Compound; Symmetry; Functional; Result
tetragonal Ir3PtAl4; P4/mmm, no. 123; PET-MAD-S 1.6 (machine-learned potential); "elastic stiffness c44 116.2 GPa; Poisson's ratio (Voigt–Reuss–Hill average) 0.333; polycrystalline longitudinal elastic wave velocity vl 4.647 km/s; transverse sound velocity vt of the polycrystalline aggregate 2.324 km/s; elastic Debye temperature θD 323.9 K"
BiTeS2O; P4/nmm; MACE-MPA-0 (machine-learned potential); "elastic stiffness c44 10.91 GPa; Poisson's ratio (Voigt–Reuss–Hill average) 0.343; polycrystalline longitudinal elastic wave velocity vl 3.465 km/s; transverse sound velocity vt of the polycrystalline aggregate 1.695 km/s; elastic Debye temperature θD 202.7 K"
Mg4PdAl; I422; MACE-MPA-0 (machine-learned potential); "elastic stiffness c44 25.73 GPa; Poisson's ratio (Voigt–Reuss–Hill average) 0.337"
tetragonal CsCaHF2; P4/mmm, no. 123; DFT-LDA; "elastic stiffness c44 23.52 GPa; Poisson's ratio (Voigt–Reuss–Hill average) 0.242; polycrystalline longitudinal elastic wave velocity vl 4.702 km/s; transverse sound velocity vt of the polycrystalline aggregate 2.743 km/s; elastic Debye temperature θD 350.2 K"